| formula | method | result |
|---|---|---|
| P63/mmc NbSe2(0001) on top of I4/mmm Pt2Si(101) | r2SCAN+rVV10 | W_sep 1.09 J m-2; closest atomic contact across the interface 2.58 Å; work function difference (NbSe2 minus Pt2Si) 0.75 eV |
| I4mm Pb2ZrTiO6(110) [perovskite (100)] on F-43m InP(100) | r2SCAN+rVV10 | W_sep 1.21 J m-2; closest atomic contact across the interface 2.12 Å; interfacial dipole energy -0.35 eV |